First-principles data

MACE-MPA-0 (machine-learned potential) run on VWCN in R3m, no. 160 finished: volume per atom = 9.5 Å³ per atom
PW91 run on Ba3GaN3, thin (0001)-oriented layer, ~8 Å thick, indexed on the ordered crystal's axes, outermost Ga replaced by Al finished: calculated band gap = 0.67 eV
PBE run on Pd6BiSb3Se4 in Cm, no. 8 finished: near-Fermi-level density of states (DOS, window half-width ≈ 0.4 eV) = 0.342 states/eV per atom, alloy formation enthalpy from the C2/m parent compounds Pd3Bi2Se2 and Pd3Sb2Se2 = -8.585 meV/atom
PBEsol run on SrHfRu4Si4(010) in C2/m, no. 12, film thickness 4.1 Å finished: near-Fermi-level density of states (DOS, window half-width ≈ 0.2 eV) = 0.839 states/eV per atom
r2SCANh run on HfSi4C5(100) in I-4, no. 82, film thickness 7.1 Å (remark: doubtful: the step to a band edge, which was taken from another method's bands, may not hold here) finished: calculated direct band gap = 0.568 eV
HSE06@PBE run on ordered Hf0.5Zr0.5Se1.25S0.75, atomically thin sheet finished: ionisation energy = 6.14 eV
revTPSS run on Sn3Se2Te in P-3m1, no. 164, Br incorporated on the Te sublattice, sublattice concentration 1/4 (remark: doubtful: it includes the strain energy of another functional's geometry) finished: substitution energy E_sub = 0.14 eV
PBEsol run on B4SbAs3 in P-43m (remark: doubtful: it includes the strain energy of another functional's geometry) finished: alloy formation enthalpy from the F-43m parent compounds BAs and BSb = 50.20 meV/atom
rev-vdW-DF2 run on α-lead(II) oxide in P4/nmm, no. 129, atomically thin sheet, 3 layers thick finished: cleaving energy = 0.29 J m-2
MEAM (force field) run on TiNiAl4 in Amm2, no. 38 finished: volume per atom = 15.0 Å³ per atom
WC run on AgIn(100) in C2/m, no. 12, film thickness 14.4 Å finished: work function φ = 4.13 eV
PBE run on tantalum nitride, thin (11-20)-oriented layer, ~7 Å thick, outermost Ta replaced by V finished: mean nearest-neighbor separation = 2.103 Å, z_max − z_min of the atomic positions = 5.484 Å, separation between a replacement atom and the closest atom in the rest of the thin film = 1.973 Å
PBEsol run on ordered Ba0.5Ca0.5TaO3 in Fm-3m, no. 225 finished: near-Fermi-level density of states (DOS, window half-width ≈ 0.4 eV) = 0.229 states/eV per atom, alloy formation enthalpy from the Pm-3m parent compounds BaTaO3 and CaTaO3 = 8.840 meV/atom
LDA run on ordered AgGaSe1.5S0.5 in C2, no. 5 finished: alloy formation enthalpy from the I-42d parent compounds AgGaS2 and AgGaSe2 = 2.166 meV/atom
r2SCAN run on hcp Pd in P63/mmc, (10-10) surface, 14.1 Å film finished: work function φ = 5.19 eV; vs measured: Pd (Fm-3m): work function = 4.98 eV
PBE run on ScAlO3 in R3c, (11-20) surface, 5.1 Å film finished: ionisation energy = 6.34 eV